Calculated properties

Formula & System & Theory & Remark & Total spin moment per cell [μB] & Highest spin magnetic moment among all atomic sites [μB] \\
\hline
orthorhombic FeSi$_2$ & nickel atom occupying a silicon lattice site (site 2 of 2), substitution level 1/16 & vdW-DF2 & doubtful: the moment doesn't fit the electron count, so bands are partly filled on this k-mesh & 1.578 & 0.611 \\